B3LYP-D4/C-PCM gives the intermediate minimum along the reaction coordinate for Ge–Si scission by HF in the water-solvated SiGe model cluster Ge(SiH$_{3}$)(OH)$_{2}$-SiH$_{3}$ (4 further explicit waters, etchant at 1 mol/L, direct path with no adduct; at this point: with the bond broken and a new group on the center) a Ge–Si distance to the leaving group of 4.085 Å, a new Ge–F bond length of 1.779 Å and a bond angle between the newly attached and departing groups of 148 deg.
B3LYP-D4/C-PCM gives the second intermediate in the cleavage of the Ge–Si bond of the SiGe cluster model Ge(SiH$_{3}$)(OH)F-SiH$_{3}$ by OH⁻ in aqueous solution (3 further explicit waters, etchant at 1 mol/L, associative path; at this point: with the bond broken and a new group on the center) a Ge–Si distance to the leaving group of 4.099 Å.